C8H8Cl3N3O4S2 in P-1, no. 2
functional: r²SCAN+rVV10 shifted to the HSE06 gap
refractive index at 589 nm at 36° to the c axis: 1.64
real part of the refractive index at 589 nm with the electric field 32° off the a axis: 1.82
index of refraction at 38° to the b-axis for a wavelength of 589 nm: 1.96

Ge2P2Se6 in Pc
functional: r²SCAN+rVV10 shifted to the HSE06 gap
refractive index at 589 nm at 16° to the c axis: 3.18
n (E ∥ b, λ = 589 nm): 3.31
real part of the refractive index at 589 nm with the electric field 18° off the a axis: 3.42

BaRuF6 in P-1, no. 2
functional: r²SCAN shifted to the HSE06 gap
index of refraction at 39° to the b-axis for a wavelength of 589 nm: 1.67
refractive index at 589 nm at 12° to the c axis: 1.69
index of refraction at 53° to the b-axis for a wavelength of 589 nm: 1.72

MgGaBO4 in Cmcm, no. 63
functional: r²SCAN shifted to the HSE06 gap
n (E ∥ a, λ = 589 nm): 1.72
n (E ∥ b, λ = 589 nm): 1.79
nc(589 nm): 1.81

Cs3SrCu2Br9 in P-3m1, no. 164
functional: r²SCAN+rVV10 shifted to the HSE06 gap
refractive index perpendicular to the c axis at 589 nm: 1.14
nc(589 nm): 1.72

Er2Cu2O5 in Pna21, no. 33
functional: r²SCAN shifted to the HSE06 gap
n (E ∥ a, λ = 589 nm): 2.06
n (E ∥ b, λ = 589 nm): 1.96
nc(589 nm): 2.04

C8H8Cl2CoN4 in I4122, no. 98
functional: r²SCAN+rVV10 shifted to the HSE06 gap
refractive index perpendicular to the c axis at 589 nm: 1.76
nc(589 nm): 1.78

BiInTe in Pnma, no. 62
functional: r²SCAN+rVV10 shifted to the HSE06 gap
n (E ∥ a, λ = 589 nm): 5.26
n (E ∥ b, λ = 589 nm): 5.51
nc(589 nm): 4.26

Rb2CrMoN4 in R3, no. 146
functional: r²SCAN shifted to the HSE06 gap
refractive index perpendicular to the c axis at 589 nm: 4.81
nc(589 nm): 4.77

Na4Zr5O12 in P-3m1, no. 164
functional: r²SCAN shifted to the HSE06 gap
refractive index perpendicular to the c axis at 589 nm: 1.90
nc(589 nm): 1.92

KCuGa2Cl8 in P-3, no. 147
functional: r²SCAN+rVV10 shifted to the HSE06 gap
refractive index perpendicular to the c axis at 589 nm: 1.81
nc(589 nm): 1.79

FeSeBr7 in Pc, no. 7
functional: r²SCAN+U+rVV10 shifted to the HSE06 gap
refractive index at 589 nm approximately along c*: 2.38
real part of the refractive index at 589 nm with the electric field 3° off the a axis: 2.48
n (E ∥ b, λ = 589 nm): 2.50

NdSmGeBr2 in P3m1
functional: r²SCAN+rVV10 shifted to the HSE06 gap
refractive index perpendicular to the c axis at 589 nm: 1.79
nc(589 nm): 3.28

C5H7N3O3 in P21/c, no. 14
functional: r²SCAN+rVV10 shifted to the HSE06 gap
n (E ∥ b, λ = 589 nm): 1.52
refractive index at 589 nm at 4° to the c axis: 1.77
n (λ = 589 nm, E nearly ⊥ bc): 2.06

YBiMg2O6 in R3, no. 146
functional: r²SCAN shifted to the HSE06 gap
refractive index perpendicular to the c axis at 589 nm: 2.10
nc(589 nm): 2.03

C4H4N2O3 in P21/c
functional: r²SCAN+rVV10 shifted to the HSE06 gap
n (E ∥ b, λ = 589 nm): 1.53
refractive index at 589 nm at 3° to the c axis: 1.69
n (λ = 589 nm, E nearly ⊥ bc): 1.76